Simulation summary

Within DFT (LDA), Se substituting for Cl in RhTe6Cl3 [R-3c] (1 in 12) is found to have a calculated widest gap near the Fermi level of 0.946 eV and a calculated gap between filled and empty levels of 0.000 eV.

The (11-20) surface of SnGeSeTe [R3m] (6.3 Å film) was studied in MACE-MPA-0 (machine-learned potential), where its surface energy equals 0.34 J/m2.

Within r2SCAN+SOC, the neutral V_Ag defect (site 4 of 4) in CuAg7 [P-1] (24-atom cell) (remark: doubtful: the k-mesh, or the interpolation on it, may be too coarse) is found to have a density of states within about 0.4 eV of the Fermi level of 0.245 states/eV per atom.

InPd2(110) [C2/m] (7.4 Å film) was studied in hybrid DFT (HSE06), where its density of states within about 0.2 eV of the Fermi level equals 0.389 states/eV per atom.

RuV7(100) [I4/mmm] (8.4 Å film) was studied in HSE12, where its calculated band gap equals 0.00 eV.

Within DFT (r2SCAN), the neutral V_K defect in PbCuK2N6O12 [Fmmm] (44-atom cell, from the pure elements) is found to have a defect formation energy of 3.53 eV.

The Rh_Ir defect in skutterudite IrAs3 (1 in 8) was studied in DFT-PBEsol, where its calculated gap between filled and empty levels equals 0.000 eV.

Within DFT (LDA), Ti5Si(100) [Cmmm] (9.8 Å film) is found to have a density of states within about 0.2 eV of the Fermi level of 1.391 states/eV per atom.

Within hybrid DFT (HSE06), AgSbTe2(010) [C2/m] (4.3 Å film) is found to have a calculated smallest direct gap of 1.364 eV.

Within DFT-PBEsol, CoLaSrH6(110) [F-43m] (10.3 Å film) is found to have a net moment of 0.08 μB/atom.

Within LDA (VWN), AlMg3B8 [P6/mmm] is found to have a density of states within about 0.4 eV of the Fermi level of 0.189 states/eV per atom.

Within WC, CrCa2PO7 [Cm] is found to have a largest spin moment on one atom of 0.873 μB.